Within transition-state theory on rev-vdW-DF2//r2SCAN+rVV10, the reaction [C2H3O2]* + Mo(NtBu)2(NMe2)2 → NMe2* + [C2H3O2]Mo(NtBu)2(NMe2)* (Mo(NtBu)2(NMe2)2 = bis(tert-butylimido)bis(dimethylamido)molybdenum) at a full inhibitor layer of acetic acid (bound by AcOH → C2H3O2* + ½ H2; 7.4 per nm²), less one molecule per cell, on bare W(110) (1.48 nm² cell, gas at 10 Pa) (remark: not checked against measurements; from a constrained structure, not a true saddle; the final products' energy is unknown; with estimated vibrations) is found to have a lg(r_net / s⁻¹) per site, competing pathways excluded, T = 150 °C of -62.5, a lg(r_net / s⁻¹) per site, competing pathways excluded, T = 250 °C of -51.8 and a lg(r_net / s⁻¹) per site, competing pathways excluded, T = 350 °C of -44.5.